DFT results

amorphous InGaZnO4 generated with a cooling rate of 270 K/ps, O atom (bonded to 2 In, 1 Ga and 1 Zn; 3.27 Å from the defect) at interstitial H (charge -1; as H on metal; nearest metals Ga at 1.6 Å, Zn at 2.3 Å, Zn at 2.5 Å, In at 3.1 Å and Ga at 3.1 Å) / HSE06 on r2SCAN geometries (remark: such values missed their lab check; a learned potential made the glass; usually not the lowest form at this charge; the sign means little, as η is near 1) / ¹⁷O quadrupolar coupling constant C_Q: 2.52 MHz